Relaxed structures from a DFT study of the reaction ScCp2Cl* → ScCp2* + Cl* on Al/Sc-terminated Al3Sc(111) precovered with 15.3 Al per nm²

They can include metastable forms and reference structures, such as a clean host or a free molecule. Learned potentials proposed many of the starting structures, and made any amorphous part.

A slab (Al115Sc28), relaxed in rev-vdW-DF2 with the first 56 atoms held:
143
Lattice="15.3199 0 0 -7.66 13.2674 0 0 0 30" pbc="T T F"
Sc 0 0 6
Al 7.66 0 6
Al 2.736 0.948 6
Al 10.396 0.948 6
Sc 5.471 1.895 6
Al 13.131 1.895 6
Al 0.547 2.843 6
Al 8.207 2.843 6
Al 3.283 3.791 6
Sc 10.943 3.791 6
Al -1.641 4.738 6
Al 6.019 4.738 6
Sc 1.094 5.686 6
Al 8.754 5.686 6
Al -3.83 6.634 6
Al 3.83 6.634 6
Al -1.094 7.581 6
Sc 6.566 7.581 6
Al 1.641 8.529 6
Al 9.301 8.529 6
Sc -3.283 9.477 6
Al 4.377 9.477 6
Al -0.547 10.424 6
Al 7.113 10.424 6
Al -5.471 11.372 6
Sc 2.189 11.372 6
Al -2.736 12.32 6
Al 4.924 12.32 6
Al 6.019 0.316 8.364
Al 13.678 0.316 8.364
Al 1.094 1.264 8.364
Sc 8.754 1.264 8.364
Al 3.83 2.211 8.364
Al 11.49 2.211 8.364
Sc -1.094 3.159 8.364
Al 6.566 3.159 8.364
Al 1.641 4.107 8.364
Al 9.301 4.107 8.364
Sc 4.377 5.054 8.364
Al 12.037 5.054 8.364
Al -0.547 6.002 8.364
Al 7.113 6.002 8.364
Al 2.189 6.95 8.364
Sc 9.848 6.95 8.364
Al -2.736 7.897 8.364
Al 4.924 7.897 8.364
Sc 0 8.845 8.364
Al 7.66 8.845 8.364
Al -4.924 9.793 8.364
Al 2.736 9.793 8.364
Al -2.189 10.74 8.364
Sc 5.471 10.74 8.364
Al 0.547 11.688 8.364
Al 8.207 11.688 8.364
Sc -4.377 12.636 8.364
Al 3.283 12.636 8.364
Al 4.404 0.645 10.748
Sc 12.042 0.634 10.742
Al -0.535 1.601 10.717
Sc 2.205 2.534 10.735
Al 12.598 3.469 10.74
Al 10.392 5.359 10.746
Sc -2.193 6.303 10.749
Al 5.458 6.332 10.718
Al 8.209 7.266 10.722
Al -4.385 8.19 10.713
Al -1.625 9.144 10.73
Al 5.999 9.178 10.712
Sc 8.755 10.111 10.742
Al -3.823 11.07 10.721
Al 6.552 11.996 10.711
Al -5.99 12.954 10.7
Al 7.131 1.58 10.761
Al 9.844 2.515 10.754
Al 4.928 3.494 10.752
Al 0.015 4.431 10.812
Sc 7.655 4.426 10.753
Al 2.712 5.385 10.82
Al 0.547 7.246 10.836
Sc 3.267 8.213 10.756
Al 1.081 10.091 10.765
Al 3.807 11.057 10.753
Sc -1.085 12.005 10.766
Al 1.64 12.959 10.765
Sc 6.557 7.656 13.008
Sc -3.313 9.45 12.984
Sc -7.613 13.242 12.955
Al 2.775 0.936 13.135
Sc 5.534 1.94 13.123
Al 13.195 1.859 13.105
Sc 10.946 3.739 13.1
Al 3.315 3.782 13.145
Al 6.005 4.827 13.125
Al 9.306 8.517 13.14
Al 4.364 9.513 13.141
Al -0.596 10.375 13.141
Al 7.101 10.453 13.135
Al -5.444 11.38 13.141
Sc 2.135 11.381 13.136
Al 7.647 0.017 13.235
Al 10.412 0.91 13.191
Al 0.568 2.786 13.157
Al 8.236 2.873 13.156
Al -1.66 4.671 13.189
Al 8.734 5.722 13.185
Al 3.864 6.615 13.233
Al 11.456 6.613 13.158
Al -1.144 7.566 13.178
Al -2.752 12.313 13.192
Al 4.951 12.315 13.163
Al 1.611 8.55 13.284
Sc 1.078 5.667 13.442
Al 13.817 0.364 15.419
Al 1.235 1.052 15.444
Al 3.789 1.869 15.511
Al 7.104 6.233 15.501
Al -2.886 7.842 15.47
Al 5.11 8.235 15.502
Al 7.727 8.97 15.488
Al -4.944 9.782 15.498
Al 3.032 9.971 15.54
Al -2.296 10.626 15.455
Al 8.28 11.68 15.485
Al 5.882 0.034 15.638
Al 12.996 2.963 15.617
Al 5.63 3.853 15.616
Al 9.023 4.392 15.606
Al 11.532 5.222 15.563
Al 3.689 12.633 15.598
Al 7.582 2.128 15.748
Al 10.451 2.06 15.689
Al 2.924 4.527 15.732
Al 2.599 7.261 15.667
Al 0.374 10.618 15.694
Al -1.224 5.603 15.77
Al 9.684 7.145 15.849
Al -0.05 7.984 15.761
Al 5.705 10.864 15.811
Al -4.39 12.439 15.815
Al 1.118 13.08 15.82
Al 0.417 3.495 15.859
Al 4.811 6.029 16.957
Al 1.01 5.786 17.211
